{"compound": "gaseous MoCp2F2", "system": "name: bis(cyclopentadienyl)difluoromolybdenum", "method": "G0W0@ωB97X-D3(BJ)//ωB97X-D3(BJ)", "remark": "not checked against measurements", "binding energy of occupied level 1 counted down from the HOMO, degenerate levels counted once [eV]": 6.7, "binding energy of occupied level 2 counted down from the HOMO, degenerate levels counted once [eV]": 9.1, "binding energy of occupied level 3 counted down from the HOMO, degenerate levels counted once [eV]": 9.5, "binding energy of occupied level 4 counted down from the HOMO, degenerate levels counted once [eV]": 9.8, "binding energy of occupied level 5 counted down from the HOMO, degenerate levels counted once [eV]": 10.4, "binding energy of occupied level 6 counted down from the HOMO, degenerate levels counted once [eV]": 11.1}
{"compound": "gaseous RhH", "system": "name: rhodium monohydride", "method": "G0W0@ωB97X-D3(BJ)//ωB97X-D3(BJ)", "remark": "not checked against measurements", "binding energy of occupied level 1 counted down from the HOMO, degenerate levels counted once [eV]": 8.2, "binding energy of occupied level 2 counted down from the HOMO, degenerate levels counted once [eV]": 8.9, "binding energy of occupied level 3 counted down from the HOMO, degenerate levels counted once [eV]": 9.8, "binding energy of occupied level 4 counted down from the HOMO, degenerate levels counted once [eV]": 10.6, "binding energy of occupied level 5 counted down from the HOMO, degenerate levels counted once [eV]": 11.0, "binding energy of occupied level 6 counted down from the HOMO, degenerate levels counted once [eV]": 11.9}
{"compound": "gaseous Zn(allyl)Me", "system": "name: (allyl)(methyl)zinc", "method": "G0W0@ωB97X-D3(BJ)//ωB97X-D3(BJ)", "binding energy of occupied level 1 counted down from the HOMO, degenerate levels counted once [eV]": 8.5}
{"compound": "gaseous MoCp2Me2", "system": "name: bis(cyclopentadienyl)dimethylmolybdenum", "method": "G0W0@ωB97X-D3(BJ)//ωB97X-D3(BJ)", "remark": "not checked against measurements", "binding energy of occupied level 1 counted down from the HOMO, degenerate levels counted once [eV]": 6.0, "binding energy of occupied level 2 counted down from the HOMO, degenerate levels counted once [eV]": 8.4, "binding energy of occupied level 3 counted down from the HOMO, degenerate levels counted once [eV]": 8.8, "binding energy of occupied level 4 counted down from the HOMO, degenerate levels counted once [eV]": 9.0, "binding energy of occupied level 5 counted down from the HOMO, degenerate levels counted once [eV]": 9.5, "binding energy of occupied level 6 counted down from the HOMO, degenerate levels counted once [eV]": 9.8}
{"compound": "gaseous ScCl2(NEtMe)", "system": "name: dichloro(ethylmethylamido)scandium", "method": "G0W0@ωB97X-D3(BJ)//ωB97X-D3(BJ)", "remark": "not checked against measurements", "binding energy of occupied level 1 counted down from the HOMO, degenerate levels counted once [eV]": 9.1, "binding energy of occupied level 2 counted down from the HOMO, degenerate levels counted once [eV]": 11.2, "binding energy of occupied level 3 counted down from the HOMO, degenerate levels counted once [eV]": 11.5, "binding energy of occupied level 4 counted down from the HOMO, degenerate levels counted once [eV]": 11.6, "binding energy of occupied level 5 counted down from the HOMO, degenerate levels counted once [eV]": 11.9, "binding energy of occupied level 6 counted down from the HOMO, degenerate levels counted once [eV]": 12.0}
{"compound": "gaseous Hf(OH)", "system": "name: hydroxohafnium", "method": "G0W0@ωB97X-D3(BJ)//ωB97X-D3(BJ)", "remark": "not checked against measurements", "binding energy of occupied level 1 counted down from the HOMO, degenerate levels counted once [eV]": 6.2, "binding energy of occupied level 2 counted down from the HOMO, degenerate levels counted once [eV]": 6.6, "binding energy of occupied level 3 counted down from the HOMO, degenerate levels counted once [eV]": 7.2, "binding energy of occupied level 4 counted down from the HOMO, degenerate levels counted once [eV]": 12.5, "binding energy of occupied level 5 counted down from the HOMO, degenerate levels counted once [eV]": 17.4, "binding energy of occupied level 6 counted down from the HOMO, degenerate levels counted once [eV]": 30.4}
{"compound": "gaseous GeMe2Et", "system": "name: ethyldimethylgermanium", "method": "G0W0@ωB97X-D3(BJ)//ωB97X-D3(BJ)", "remark": "not checked against measurements", "binding energy of occupied level 1 counted down from the HOMO, degenerate levels counted once [eV]": 7.4, "binding energy of occupied level 2 counted down from the HOMO, degenerate levels counted once [eV]": 10.0, "binding energy of occupied level 3 counted down from the HOMO, degenerate levels counted once [eV]": 10.3, "binding energy of occupied level 4 counted down from the HOMO, degenerate levels counted once [eV]": 10.7, "binding energy of occupied level 5 counted down from the HOMO, degenerate levels counted once [eV]": 12.6, "binding energy of occupied level 6 counted down from the HOMO, degenerate levels counted once [eV]": 13.0}
{"compound": "gaseous tBuSH", "system": "name: tert-butanethiol", "method": "G0W0@ωB97X-D3(BJ)//ωB97X-D3(BJ)", "binding energy of occupied level 1 counted down from the HOMO, degenerate levels counted once [eV]": 9.2, "binding energy of occupied level 2 counted down from the HOMO, degenerate levels counted once [eV]": 11.3, "binding energy of occupied level 3 counted down from the HOMO, degenerate levels counted once [eV]": 12.2, "binding energy of occupied level 4 counted down from the HOMO, degenerate levels counted once [eV]": 13.1, "binding energy of occupied level 5 counted down from the HOMO, degenerate levels counted once [eV]": 13.4, "binding energy of occupied level 6 counted down from the HOMO, degenerate levels counted once [eV]": 14.2}
{"compound": "gaseous PtMe3(OH)", "system": "name: hydroxotrimethylplatinum", "method": "G0W0@ωB97X-D3(BJ)//ωB97X-D3(BJ)", "remark": "not checked against measurements", "binding energy of occupied level 1 counted down from the HOMO, degenerate levels counted once [eV]": 8.8, "binding energy of occupied level 2 counted down from the HOMO, degenerate levels counted once [eV]": 9.7, "binding energy of occupied level 3 counted down from the HOMO, degenerate levels counted once [eV]": 9.8, "binding energy of occupied level 4 counted down from the HOMO, degenerate levels counted once [eV]": 10.2, "binding energy of occupied level 5 counted down from the HOMO, degenerate levels counted once [eV]": 10.9, "binding energy of occupied level 6 counted down from the HOMO, degenerate levels counted once [eV]": 12.4}
{"compound": "gaseous Ge(NCO)4", "system": "name: tetrakis(isocyanato)germane", "method": "G0W0@ωB97X-D3(BJ)//ωB97X-D3(BJ)", "binding energy of occupied level 1 counted down from the HOMO, degenerate levels counted once [eV]": 11.8, "binding energy of occupied level 2 counted down from the HOMO, degenerate levels counted once [eV]": 12.2, "binding energy of occupied level 3 counted down from the HOMO, degenerate levels counted once [eV]": 12.6, "binding energy of occupied level 4 counted down from the HOMO, degenerate levels counted once [eV]": 12.8, "binding energy of occupied level 5 counted down from the HOMO, degenerate levels counted once [eV]": 16.6, "binding energy of occupied level 6 counted down from the HOMO, degenerate levels counted once [eV]": 17.8}
{"compound": "gaseous Si2H6", "system": "name: disilane", "method": "G0W0@ωB97X-D3(BJ)//ωB97X-D3(BJ)", "binding energy of occupied level 1 counted down from the HOMO, degenerate levels counted once [eV]": 10.8, "binding energy of occupied level 2 counted down from the HOMO, degenerate levels counted once [eV]": 12.4, "binding energy of occupied level 3 counted down from the HOMO, degenerate levels counted once [eV]": 13.1, "binding energy of occupied level 4 counted down from the HOMO, degenerate levels counted once [eV]": 17.2, "binding energy of occupied level 5 counted down from the HOMO, degenerate levels counted once [eV]": 18.9}
{"compound": "gaseous TaO2H", "system": "name: hydridodioxotantalum", "method": "G0W0@ωB97X-D3(BJ)//ωB97X-D3(BJ)", "remark": "not checked against measurements", "binding energy of occupied level 1 counted down from the HOMO, degenerate levels counted once [eV]": 10.7, "binding energy of occupied level 2 counted down from the HOMO, degenerate levels counted once [eV]": 11.7, "binding energy of occupied level 3 counted down from the HOMO, degenerate levels counted once [eV]": 11.9, "binding energy of occupied level 4 counted down from the HOMO, degenerate levels counted once [eV]": 12.3, "binding energy of occupied level 5 counted down from the HOMO, degenerate levels counted once [eV]": 12.4, "binding energy of occupied level 6 counted down from the HOMO, degenerate levels counted once [eV]": 12.8}
{"compound": "gaseous HfCl3(NMe2)", "system": "name: trichloro(dimethylamido)hafnium", "method": "G0W0@ωB97X-D3(BJ)//ωB97X-D3(BJ)", "remark": "not checked against measurements", "binding energy of occupied level 1 counted down from the HOMO, degenerate levels counted once [eV]": 9.5, "binding energy of occupied level 2 counted down from the HOMO, degenerate levels counted once [eV]": 11.6, "binding energy of occupied level 3 counted down from the HOMO, degenerate levels counted once [eV]": 11.8, "binding energy of occupied level 4 counted down from the HOMO, degenerate levels counted once [eV]": 11.9, "binding energy of occupied level 5 counted down from the HOMO, degenerate levels counted once [eV]": 12.1, "binding energy of occupied level 6 counted down from the HOMO, degenerate levels counted once [eV]": 12.5}
{"compound": "gaseous ZrF4(OH2)", "system": "name: aquatetrafluorozirconium", "method": "G0W0@ωB97X-D3(BJ)//ωB97X-D3(BJ)", "remark": "not checked against measurements", "binding energy of occupied level 1 counted down from the HOMO, degenerate levels counted once [eV]": 14.4, "binding energy of occupied level 2 counted down from the HOMO, degenerate levels counted once [eV]": 14.7, "binding energy of occupied level 3 counted down from the HOMO, degenerate levels counted once [eV]": 15.2, "binding energy of occupied level 4 counted down from the HOMO, degenerate levels counted once [eV]": 15.7, "binding energy of occupied level 5 counted down from the HOMO, degenerate levels counted once [eV]": 15.9, "binding energy of occupied level 6 counted down from the HOMO, degenerate levels counted once [eV]": 17.6}
{"compound": "gaseous GeF2Br", "system": "name: bromodifluorogermyl radical", "method": "G0W0@ωB97X-D3(BJ)//ωB97X-D3(BJ)", "remark": "not checked against measurements", "binding energy of occupied level 1 counted down from the HOMO, degenerate levels counted once [eV]": 10.5, "binding energy of occupied level 2 counted down from the HOMO, degenerate levels counted once [eV]": 11.9, "binding energy of occupied level 3 counted down from the HOMO, degenerate levels counted once [eV]": 12.1, "binding energy of occupied level 4 counted down from the HOMO, degenerate levels counted once [eV]": 13.8, "binding energy of occupied level 5 counted down from the HOMO, degenerate levels counted once [eV]": 14.5, "binding energy of occupied level 6 counted down from the HOMO, degenerate levels counted once [eV]": 15.1}
{"compound": "gaseous Ir(C2H4)2", "system": "name: bis(ethylene)iridium", "method": "G0W0@ωB97X-D3(BJ)//ωB97X-D3(BJ)", "remark": "not checked against measurements", "binding energy of occupied level 1 counted down from the HOMO, degenerate levels counted once [eV]": 7.3, "binding energy of occupied level 2 counted down from the HOMO, degenerate levels counted once [eV]": 7.8, "binding energy of occupied level 3 counted down from the HOMO, degenerate levels counted once [eV]": 8.1, "binding energy of occupied level 4 counted down from the HOMO, degenerate levels counted once [eV]": 8.2, "binding energy of occupied level 5 counted down from the HOMO, degenerate levels counted once [eV]": 8.8, "binding energy of occupied level 6 counted down from the HOMO, degenerate levels counted once [eV]": 8.9}